Calculated properties

Mo on Ba's site in tetragonal BaTiO3 (space group P4mm) was studied in HSE06 hybrid DFT (remark: the perfect host is probably unstable at 0 K), where its r_min(Mo–O), charge state q = +1 equals 1.96 Å and its off-center displacement of Mo (charge state +1) equals 0.91 Å.

Within r2SCAN+rVV10, a shorted capacitor of polar (Pca21) Hf0.5Zr0.5O2 (001) between V(110) electrodes (8 cation planes thick, ordered alloy, bcc V strained to fit the film, abrupt single-domain model, polarization counted from cubic fluorite, polarized from bottom to top, with one O moved from the film's outermost layer into the electrode at the bottom interface, one per 79 Å², neutral cell, planes counted from the interface that the polarization points away from) (remark: not checked against measurements) is found to have a Bader charge averaged over the cations in cation plane 7 of 2.65 e and a Bader charge averaged over the cations in cation plane 8 of 2.07 e.

An O atom (bonded to C; O-C 1.15 Å; one of 2 alike) of intact adsorbed dicobalt hexacarbonyl tert-butylacetylene on clean Rh(111) surface (coverage 1.01 per nm²) was studied in r2SCAN ΔSCF on r2SCAN+rVV10 geometries (remark: its lab check passed, but had no case like this; partly dissociated, with a bond stretched by over 18%; at best metastable, as a reacted form is lower; a charge-transfer final state, so the main line may lie higher), where its BE(O 1s) relative to the Fermi edge with single-line experimental calibration equals 532.14 eV.

N at the O position next to interstitial H in α-quartz germanium dioxide (in its lowest form at each charge) was studied in HSE06 hybrid DFT (remark: not checked against measurements), where its (0/+) level relative to the valence band maximum equals 1.37 eV, its shift per unit pressure of the (+1/0) defect level measured from the valence band edge, ET − EV equals 20 meV/GPa and its pressure coefficient of the (+1/0) transition level relative to the conduction band, as depth below the CBM equals 36 meV/GPa.

An In atom (in C2H6In; bonded to 2 C, and to 2 S of the surface) of the adsorbed product of the step S-H* + InMe3 → S-InMe2* + CH4 on zinc-blende ZnS(110) with one H2S per top-layer Zn, one third dissociated to SH + H (coverage 0.82 per nm²) was studied in r2SCAN on r2SCAN+rVV10 geometries (remark: the surface is metastable, as it has a lower form; the product may have lower forms), where its Bader effective charge of indium in the ground state equals 1.23 e, its Bader atomic charge q(In) in the core-hole final state, hole charge counted equals 1.55 e and its Bader electron gain ΔN of the adsorbate in response to core ionization (overestimates the transferred charge) equals 0.35.

An O atom (bonded to 1 In, 1 Ga and 1 Zn; 3.35 Å from the defect) at an O vacancy holding one H (charge +1; as H on metal; the missing O was bonded to 2 In, 1 Ga and 1 Zn; nearest metals Ga at 1.9 Å, In at 2.3 Å, Zn at 2.5 Å, In at 2.7 Å and In at 3.9 Å) in amorphous In-Ga-Zn oxide (In:Ga:Zn = 4:1:1) was studied in r2SCAN meta-GGA (remark: not checked against measurements; a learned potential made the glass; without the cell's charged background, about 0.2 eV higher per unit of positive charge; with the core hole its sign may differ), where its initial-state O 1s core-level binding energy shift relative to the O average in the defect-free film equals 0.13 eV and its O 1s binding energy shift without final-state effects, relative to the same atom in the absence of the defect equals 0.03 eV.

A free-standing 0.81 nm diameter [100] nanowire of Al3Hf (space group I4/mmm) (D022 structure, 12 atoms per repeat, as Al9Hf3) was studied in r2SCAN meta-GGA (remark: magnetic here, unlike the bulk, perhaps spuriously; functionals differ widely on its moments; another spin state competes), where its largest local magnetic moment on any atom equals 0.24 μ_B, its minimum local magnetic moment (negative if antiparallel to the largest) equals -0.01 μ_B and its net magnetic moment per 12-atom cell (sum of atomic moments) equals 0.30 μ_B.

Within HSE06 hybrid DFT, C at the O position next to interstitial H in HfZrO4 (HZO) (space group No. 7) (on the O site with 2 Hf + 1 Zr neighbours at a mean 2.11 Å, net spin 1 μB at charge +2 and 0 μB at charge +1, in a metastable form at charge +1) (remark: it has rearranged away from the named sites; one charge is never the lowest (negative U); such values missed their lab check) is found to have a FWHM at 0 K of the luminescence from electron capture by a centre of charge +2 of 0.55 eV.

Within HSE06 on r2SCAN geometries, an O atom (bonded to 3 Ga; 2.98 Å from the defect) at an O vacancy (charge +2; the missing O was bonded to 3 Ga; nearest metals Ga at 2.0 Å, Ga at 2.5 Å, Ga at 3.1 Å, Ga at 3.5 Å and Ga at 3.5 Å) in amorphous Ga-Zn-O with Ga:Zn = 2:1 (remark: such values missed their lab check; a learned potential made the glass) is found to have an oxygen-17 quadrupolar coupling C_Q of 7.22 MHz.

the reaction CuCl* → Cu* + Cl* on Al/Cu-terminated η2-CuAl(001) (axes b < c < a) was studied in optB88-vdW//rev-vdW-DF2 (remark: the same calculation in rev-vdW-DF2 missed its lab check), where its intrinsic activation energy of the surface step, from the adsorbed reactant equals 0.39 eV and its apparent activation energy relative to the gas-phase reactant equals -3.17 eV.

antipolar orthorhombic Pbca HfO2 with a lanthanum cation fraction of 6.25% and a compensating oxygen-vacancy concentration of 1.56% of O sites (clamped to the polar phase's (001) plane at +2% biaxial strain, in its own lowest orientation, one quasi-random Hf30La2O63 cell) was studied in HSE06 on r2SCAN+rVV10 geometries (remark: not checked against measurements), where its energy of the highest filled state with respect to the polar Pca2_1 film's, with the anions as the alignment reference equals 0.00 eV and its conduction-band-minimum shift from the polar Pca21 film's value, anion-aligned equals 0.29 eV.

Within r2SCAN ΔSCF on r2SCAN+rVV10 geometries, a surface Si atom (bonded to 4 Si, and to S of the adsorbate; level with the adsorbate-free surface's top heavy atom) beside intact adsorbed EtSH on bare silicon (111) in the adatom and rest-atom (2×2) reconstruction (coverage 0.65 per nm²) (remark: its lab check passed, but had no case like this; the real surface's full reconstruction is left out; at best metastable, as a reacted form is lower) is found to have a Si 2p3/2 core-level binding energy (CLBE, from the surface's pre-adsorption vacuum level, aligned to one measured peak) of 104.96 eV, a Si 2p3/2 relative binding energy (substrate line set to zero) of 0.88 eV, a Si 2p3/2 initial-state shift vs. the substrate line of 1.03 eV and a Si 2p3/2 final-state shift vs. the substrate line of -0.15 eV.

The reaction O-WF4(OH)* + H2O → O-WF3(OH)2* + HF (co-reactant's ligand exchange; following O-H* + WF6 → O-WF5* + HF and then O-WF5* + H2O → O-WF4(OH)* + HF; the grafted W is bonded to one O of the surface) on SiO2(101) (α-cristobalite, 4.9 single silanols/nm²) (1.63 nm² cell) was studied in transition-state theory on RPBE//r2SCAN+rVV10 (remark: r2SCAN+rVV10 missed its lab check on barriers), where its common logarithm of the rate coefficient in s⁻¹ for reaction from the adsorbed state at T = 300 °C equals 1.3 and its common logarithm of the rate coefficient in s⁻¹ for reaction from the adsorbed state at T = 400 °C equals 3.0.

N at the O position next to a Mg vacancy defect in rock-salt magnesium oxide (charge -1, spin 1, about C2v symmetry) was studied in HSE06 hybrid DFT, where its total spin-up minus spin-down population of the Mg atoms equals 0.07 electrons, its total spin-up minus spin-down population of the N atoms equals 1.64 electrons and its total spin-up minus spin-down population of the O atoms equals 0.30 electrons.

An In atom (bonded to 5 O; 3.68 Å from the defect) at an O vacancy (charge +2; the missing O was bonded to 2 In, 1 Ga and 1 Zn; nearest metals In at 2.3 Å, In at 2.6 Å, Zn at 2.7 Å, Ga at 2.7 Å and In at 3.4 Å) in non-crystalline In–Ga–Zn oxide with [In]:[Ga]:[Zn] = 2:3:1 was studied in r2SCAN meta-GGA (remark: not checked against measurements; a learned potential made the glass; without the cell's charged background, about 0.2 eV higher per unit of positive charge; with the core hole its sign may differ), where its initial-state In 1s core-level binding energy shift relative to the In average in the defect-free film equals 0.04 eV and its In 1s binding energy shift without final-state effects, relative to the same atom in the absence of the defect equals -0.15 eV.

Within r2SCAN+rVV10, the reaction O(surface) + 1/2 S2(g) → S(surface) + 1/2 O2(g) on rearranged form of bare monoclinic ZrO2(001), after replacing 11.2 O per nm² by S (1.07 nm² cell) (remark: not checked against measurements; a rebuilt layer, which a real surface needn't reach) is found to have an integral reaction energy at this coverage, averaged from zero coverage of 1.95 eV.

Rh at the Al position in luzonite Ga3AlAs4 (an ordered alloy, in the growth that favours it most, with chemical potentials relative to the elements of -1.3 eV for Rh and -1.03 eV for Al) was studied in r2SCAN with HSE06 band edges (remark: the defect may not keep this charge in a larger cell; not checked against measurements), where its formation energy E_f of the defect with charge -3 for a Fermi level at the top of the valence band equals 7.13 eV.

Within PBE0-D3(BJ)/SMD//B3LYP-D4 with no outer waters, the aqueous conversion of [Mn(C2H3O2)(OH)(H2O)4] (distorted octahedral, sextet, ligand bound by 1 carboxyl O) to [Mn(C2H3O2)(OH)(H2O)3] (trigonal bipyramidal, sextet, ligand bound by 1 carboxyl O) (balanced by liquid water; ligand, in any protonation state: acetate) (remark: not checked against measurements) is found to have a standard Gibbs free energy change at 25 °C of -12.9 kJ/mol.

Within HSE06 on r2SCAN geometries, an O atom (bonded to 3 Ga at 1.84 to 2.03 Å) (the higher in coupling of 2 such) in amorphous In-Ga oxide (In:Ga = 1:5) (defect-free, quenched sample 3) (remark: such values missed their lab check; a learned potential made the glass) is found to have an oxygen-17 quadrupolar coupling C_Q of 5.51 MHz.

An O atom (bonded to 1 In and 3 Zn; 3.11 Å from the defect) at an O vacancy holding one H (charge +1; as H on metal; the missing O was bonded to 4 Zn; nearest metals Zn at 1.8 Å, Zn at 2.1 Å, Zn at 2.7 Å, Zn at 2.8 Å and Ga at 3.5 Å) in amorphous In-Ga-Zn oxide (In:Ga:Zn = 1:3:6) was studied in HSE06 on r2SCAN geometries (remark: such values missed their lab check; a learned potential made the glass; the sign means little, as η is near 1), where its oxygen-17 quadrupolar coupling C_Q equals -1.61 MHz.

[Fe(C2H7O7P2)(H2O)5]+ in water (octahedral, quintet, ligand bound by 1 phosphoryl O, protonated at alcohol O and phosphoryl O ×3; ligand, in any protonation state: 1-hydroxyethane-1,1-diphosphonate) was studied in ωB97M-V/SMD//B3LYP-D4 with no outer waters, where its Fe charge in Knizia's intrinsic atomic orbital scheme equals 1.43 e, its intrinsic atomic orbital (IAO) charge of the 1-hydroxyethane-1,1-diphosphonate ligand equals -0.74 e, its mean q_IAO per H₂O ligand equals 0.06 e, its most positive IAO partial charge among the hydrogen atoms equals 0.448 e and its net spin population (α − β) on Fe equals 3.79.

an O vacancy with added F near the Al2O3/In0.5Ga0.5As(110) interface (0.3 Å into the amorphous Al2O3 from interface 1, the upper (110) face of In0.5Ga0.5As against Al2O3) was studied in HSE06 hybrid DFT (remark: one site in one model; includes a wider rearrangement of the stack; not checked against measurements), where its binding energy of F relative to a free F atom (positive if bound), charge state 0 before and after binding equals 3.49 eV, its fluorine binding energy referenced to the free atom (Fermi energy at the In0.5Ga0.5As valence-band maximum, positive if favourable) equals 4.51 eV, its energy gain on capture of a neutral F atom from vacuum (Fermi level at the centre of the In0.5Ga0.5As gap, positive if exothermic) equals 4.25 eV and its fluorine binding energy referenced to the isolated atom in the n-type limit (Fermi energy at the CBM of In0.5Ga0.5As, positive if favorable) equals 3.99 eV.

A Hf atom (bonded to 5 O at 2.05 to 2.22 Å; 2.1 Å from the defect's centre; 2.8 Å into the monoclinic HfO2(001) from the electrode's outer plane) at an O vacancy (4.5 Å into the monoclinic HfO2(001) from the electrode's outer plane) in a stack of metal-insulator-metal stack of monoclinic (001) HfO2 with (111) TiN electrodes was studied in r2SCAN ΔSCF (remark: atoms' shifts narrowly missed their lab check; one small model of the interface; without the defect, a final state screened by an electron from the metal, up to 1 eV under the poorly screened one; a final state screened by an electron from the metal, up to 1 eV under the poorly screened one; the frozen core made Hf's shifts 21% too large in test molecules), where its ΔEB(Hf 4f) relative to the same atom in the defect-free system equals -0.41 eV.

Within PBEsol on rescaled r2SCAN geometries, a freestanding 1.19 nm (111) film of cubic Au (gold) (space group No. 225) (5 atomic layers, with 6.8 O atoms/nm² adsorbed in an ordered layer on the top face, 300 K, current along [1-21]) (remark: not checked against measurements; partly reconstructed from the ideal cut) is found to have a ballistic conductance per unit width of 9.73 G₀/nm, a ballistic conductance per unit area of 0.640 ×10¹⁵ S/m², a ratio of ballistic conductance per cross-sectional area to that of the bulk of 0.724, a conductivity relative to bulk at the same constant relaxation time of 0.560 and a ballistic conductance ratio G/G_clean (same crystallographic direction) of 0.738.